Cs2Y2PaSe6 in C2/m, #12 by r2SCAN+rVV10 shifted to the HSE06 gap -> refractive index at 589 nm normal to the ab plane 2.15, refractive index for 589 nm light polarised parallel to the b-axis 2.42, na(589 nm) 2.43
TlSbO3 in P-31c, #163 by r2SCAN+rVV10 -> electric field gradient Vzz at Tl -11.4 ×10²¹ V/m², asymmetry parameter of the electric field gradient at Tl 0.00, electric field gradient Vzz at O -8.93 ×10²¹ V/m², asymmetry parameter of the electric field gradient at O 0.77, O quadrupolar coupling constant CQ (absolute value) 5.53 MHz, frequency of the uppermost O NQR line 1.52 MHz
C16H14O2 in P2_1, #4 by r2SCAN+rVV10 -> elastic stiffness C44 5.2 GPa, elastic stiffness C55 9.3 GPa, elastic stiffness C66 6.3 GPa, elastic stiffness C15 -1.7 GPa, elastic stiffness C25 -0.6 GPa, elastic stiffness C35 -6.1 GPa
Ba2Pd4In5 in Fmmm, #69 by r2SCAN -> Pd quadrupolar coupling constant CQ (absolute value) 48.7 MHz, frequency of the uppermost Pd NQR line 14.6 MHz
Sc4NiCu2Ag in R-3m by r2SCAN -> ε2 at 0.5 eV excluding the intraband (Drude) term 70, ε2 at 0.75 eV excluding the intraband (Drude) term 20, ε2 at 1 eV excluding the intraband (Drude) term 9.7, ε2 at 1.25 eV excluding the intraband (Drude) term 6.5, ε2 at 1.5 eV excluding the intraband (Drude) term 6.3, ε2 at 2 eV excluding the intraband (Drude) term 6.6
Ti3WRh2 in P4/mmm, #123 by r2SCAN -> small-sphere absorption in water over the 400–700 nm range 12 μm²/μm³, small-sphere absorption in water over the 700–1350 nm range 3.5 μm²/μm³
Fe4Ni5 in I4/mmm by r2SCAN -> V/N 11 Å³/atom
Mn8O13F3 in Pm, #6 by r2SCAN+U -> net spin moment 0.0 μB/atom
RbK2Rh3F12 in R-3m, #166 by r2SCAN -> CBM effective mass 6.30 m_0
C6H3O3NI2 in P-1, #2 by r2SCAN+rVV10 -> E_hull 482 meV per atom, cohesive energy Ec 4.72 eV per atom, D_calc 3.08 g cm⁻³, ΔEf with SOC -0.085 eV per atom
Ce2TaS6 in P2_1/c, #14 by r2SCAN -> nearest-neighbour Ta–S distance 2.43 Å, nearest-neighbour Ce–S distance 2.76 Å
Zn2CoCl6 in C2/c by HSE06 -> computed bandgap energy 4.7 eV